Q: What does PBEsol on r²SCAN+rVV10 geometries give for substitutional W_Hf defect at the (100) 180° domain wall of Pca2_1 HfO₂ (with the tetragonal pattern kept and the polar layers in register, charge +2, defect at (0, 0, 0) of the non-polar parent's cell, one defect per 51 Å² of wall) (remark: not checked against measurements; the fixed cell favours places midway through a step; uncorrected for its images' field, which can attract the wall)?
A: The defect–domain-wall binding energy (positive = attractive) is 0.095 eV.

Task: estimate the r²SCAN+rVV10 result for polar orthorhombic Pca2₁ Hf₀.₅Zr₀.₅O₂ with La on an Hf site paired with a vacant O site at the 180° domain wall on (010) (with the tetragonal pattern reversed and the polar layers in register, which is locally Pbca, cations ordered in planes that alternate along c, charge +1, defect at (0, 0, 0) and (0.25, -0.25, 0.25) of the non-polar parent's cell, 3-fold O site, one defect per 53 Å² of wall) (remark: not checked against measurements; the defect's form is only metastable; a lower form, in which an atom hops or much of the host moves, isn't counted; uncorrected for its images' field, which can attract the wall).
Answer: defect–domain-wall binding energy (positive = attractive) 0.070 eV

Q: What does r²SCAN on r²SCAN+rVV10 geometries give for Sr in place of Hf at the head-to-tail 90° domain wall on (011) in polar orthorhombic (Pca21) HfO2 (a twin that exchanges b and c, by the operation (a,c,b), charge -2, defect at (0, 0, 0) of the non-polar parent's cell, one defect per 74 Å² of wall) (remark: not checked against measurements; the periodic cell distorts the wall's potential step; the wall slides freely from some places; the wall is held partway through a step, so it depends on the defects' spacing; uncorrected for its images' field, which can attract the wall)?
A: The defect–domain-wall binding energy (positive = attractive) is 0.184 eV.

Task: estimate the LDA on r²SCAN+rVV10 geometries result for Si in place of Hf at the 180° domain wall on (010) in polar orthorhombic (Pca21) Hf0.5Zr0.5O2 (with the tetragonal pattern kept and the polar layers in register, cations ordered in planes that alternate along c, at -1% biaxial strain across the polar axis, charge 0, defect at (0, 0, 0) of the non-polar parent's cell, one defect per 53 Å² of wall) (remark: not checked against measurements; the wall slides freely from some places; the wall is held partway through a step, so it depends on the defects' spacing).
Answer: defect–domain-wall binding energy (positive = attractive) 0.907 eV

Q: What does LDA on r²SCAN+rVV10 geometries give for N substituting for O at the head-to-tail 90° (101) domain wall in tetragonal PbTiO₃ (charge -1, defect at (0.5, 0, 0.5) of the non-polar parent's cell, one defect per 89 Å² of wall) (remark: not checked against measurements; the periodic cell distorts the wall's potential step; uncorrected for its images' field, which can attract the wall)?
A: The defect–domain-wall binding energy (positive = attractive) is 0.054 eV and the absolute difference in defect energy between the two domains is 0.002 eV.